| compound | system | functional | remark | relative energy (polar Pca2_1 phase = 0) [meV per formula unit] |
|---|---|---|---|---|
| tetragonal (P42/nmc) ZrO<sub>2</sub> co-doped with 12.5 at.% Gd and 12.5 at.% Ta (cation basis) | stress-free, Zr<sub>24</sub>Gd<sub>4</sub>Ta<sub>4</sub>O<sub>64</sub> SQS supercell, one configuration | HSE06 on r2SCAN+rVV10 geometries | the same calculation in r2SCAN+rVV10 missed its lab check | -17.0 |
| HfO<sub>2</sub> + 6.25 at.% La + 3.12 at.% W (cation basis), orthorhombic Pbca, antipolar | stress-free, Hf<sub>29</sub>La<sub>2</sub>WO<sub>64</sub> SQS supercell, one configuration | DFT (PBEsol) | not checked against measurements | -16.5 |
| Hf<sub>0.5</sub>Zr<sub>0.5</sub>O<sub>2</sub> with the monoclinic P21/c structure, Yb acceptors on 12.5% of the cation sublattice, O-site vacancies (3.12%) providing charge compensation | stress-free, Hf<sub>14</sub>Zr<sub>14</sub>Yb<sub>4</sub>O<sub>62</sub> SQS supercell, one configuration | DFT (PBEsol) | not checked against measurements | -34.6 |
| P42/nmc tetragonal Hf<sub>0.5</sub>Zr<sub>0.5</sub>O<sub>2</sub> containing 12.5% tellurium on the metal sites | stress-free, Hf<sub>14</sub>Zr<sub>14</sub>Te<sub>4</sub>O<sub>64</sub> SQS supercell, one configuration | DFT-LDA | the same calculation in r2SCAN+rVV10 missed its lab check; the tetragonal cell is distorted, and is tetragonal only on average | 52.2 |
| P21/c HfO<sub>2</sub> with 6.25% of the cations replaced by In and 6.25% by Ta | stress-free, Hf<sub>28</sub>In<sub>2</sub>Ta<sub>2</sub>O<sub>64</sub> SQS supercell, one configuration | DFT (PBEsol) | not checked against measurements | -53.1 |
| tetragonal (P42/nmc) phase of ZrO<sub>2</sub> doped with Cd on 6.25% of cation sites, with 3.12% of the O sites vacant for charge compensation | stress-free, Zr<sub>30</sub>Cd<sub>2</sub>O<sub>62</sub> SQS supercell, one configuration | DFT (r2SCAN) | the same calculation in r2SCAN+rVV10 missed its lab check | -6.0 |
| tetragonal ZrO<sub>2</sub> in P42/nmc with Gd at 6.25% and Ti at 3.12% of the cation sites and O vacancies at 1.56% of the O sites for charge neutrality | stress-free, Zr<sub>29</sub>Gd<sub>2</sub>TiO<sub>63</sub> SQS supercell, one configuration | r2SCAN+rVV10 | this method missed its lab check | -17.3 |
| tetragonal (P42/nmc) HfO2 with Y on 12.5% of the cation sites and compensating vacancies on 3.12% of the O sites, with the dopants filling adjacent cation planes in turn, normal to the polar phase's a axis | unstrained Hf<sub>28</sub>Y<sub>4</sub>O<sub>62</sub> supercell | HSE06 on r2SCAN+rVV10 geometries | the same calculation in r2SCAN+rVV10 missed its lab check; the tetragonal cell is distorted, and is tetragonal only on average | -19.0 |
| ZrO<sub>2</sub>:La,Gd (antipolar Pbca, La = 6.25% of cations, Gd = 6.25% of cations, compensating V_O = 3.12% of O sites) | stress-free, Zr<sub>28</sub>La<sub>2</sub>Gd<sub>2</sub>O<sub>62</sub> SQS supercell, one configuration | DFT (r2SCAN) | not checked against measurements; the polar phase is strongly distorted | 1.9 |
| antipolar Pbca phase of ZrO<sub>2</sub> with 3.12% cation-site Ta and 1.56% anion-site N substitution | stress-free, Zr<sub>31</sub>TaO<sub>63</sub>N SQS supercell, one configuration | HSE06 on r2SCAN+rVV10 geometries | not checked against measurements | -5.9 |
| Lu:ZrO<sub>2</sub> in the antipolar Pbca phase, 12.5 cation% Lu, with compensating V_O on 3.12% of O sites | stress-free, Zr<sub>28</sub>Lu<sub>4</sub>O<sub>62</sub> SQS supercell, one configuration | DFT (r2SCAN) | not checked against measurements | -8.9 |
| tetragonal ZrO<sub>2</sub> in P42/nmc with La at 6.25% and Ce at 3.12% of the cation sites and O vacancies at 1.56% of the O sites for charge neutrality | stress-free, Zr<sub>29</sub>La<sub>2</sub>CeO<sub>63</sub> SQS supercell, one configuration | r2SCAN+rVV10 | this method missed its lab check | -3.7 |